compound; functional; remark; site-to-site spread (SD) of the occupied defect Kohn-Sham eigenvalue, charge state 0 [eV]
an O vacancy in amorphous In-Ti oxide (In:Ti = 5:1); HSE06; "a learned potential made the glass; probably too shallow; leaves out levels buried in the valence band; some of its traps are shallow in r2SCAN, and may ionise in a larger cell"; 0.40